crystal & space group & case & theory & remark & substitution energy [eV] \\
\hline
MoIr7 & Fm-3m & Ag substituting for Ir (next to 12 Ir), 1 in 28 & MACE-MPA-0 (machine-learned potential) & - & 1.44 \\
Al3As3Ga5P5 & P1 & Zn(Al) (next to 1 As, 1 Ga and 2 P), 1 out of 6 & vdW-DF3-opt1 & doubtful: it includes the strain energy of another functional's geometry & 0.87 \\
stannite Cu2HgS4Sn & - & Al(Cu), 1 out of 8 & r2SCAN+D3(BJ)-ATM & - & 0.02 \\
Pt3Al & I4/mcm & Na substituting for Al, 1 in 8 & GGA-PBEsol & - & 2.87 \\
LiLa2AuO2Se2 & P-4m2 & Mg substituting for Li, 1 in 4 & PET-OMat-S (machine-learned potential) & - & 0.55 \\
Ba4SrGaAl5 & P-6m2 & In substituting for Ga, 1 in 4 & TM & doubtful: it includes the strain energy of another functional's geometry & -0.35 \\
AsCdPSn & I2_12_12_1 & Ge(As), 1 out of 10 & r2SCAN+D3(BJ) & - & 1.30 \\
L12 titanium trialuminide & Pm-3m & Ta(Ti), 1 out of 8 & r²SCAN & doubtful & 0.84 \\